* slab model of the antipolar orthorhombic Pbca ZrO<sub>2</sub> (001) surface (free-standing, 4 cation layers), Miller indices referred to a 10.1 × 5.3 × 5.1 Å cell, clean surface: r2SCAN+rVV10 (remark: not checked against measurements; it may have no barrier to the lower form; only metastable) surface stress along the cell's 5.26 Å edge (positive if tensile) 0.62 N/m, surface stress perpendicular to the cell's 5.26 Å edge (positive if tensile) 0.83 N/m, magnitude of the shear surface stress along the cell's 5.26 Å edge 0.00 N/m